## Cd2MgSe2Te [P3m1, #156]
HSEsol results
computed smallest direct gap: 1.486 eV
median energy of the optical transitions: 5.692 eV

## Co2AgSn4 [R-3m, #166]
PET-OMat-S (machine-learned potential) results
bulk modulus: 81 GPa

## Pb2HgO2Cl2 [C2/m, #12], (010) biaxial strain, ε = +1.2%
r2SCAN+rVV10 results
volume: 21.9 Å³/atom

## Hf2Nb2C3 [C2/m, #12]
LDA results
remark: doubtful: it includes the strain energy of another functional's geometry
formation energy: -0.86 eV/atom

## Ba2ZnWO6 [Fm-3m, #225]
r2SCAN+rVV10 results
mean electron effective mass: 1.48 m_e

## ScInTe2 [R-3m]
HISS results
lowest optical phonon at the zone centre (negative if imaginary): 46.90 cm⁻¹

## Cd2HgMg2S4Se [C2, #5], C2 site ordering, fraction of unlike pairs = 61%
r²SCAN results
energy relative to the Imm2 order: 6.510 meV/atom

## TiAlO3 [Pnma], +4.5% biaxial strain in the (001) plane
r²SCAN results
net magnetic moment: 0.20 μB/atom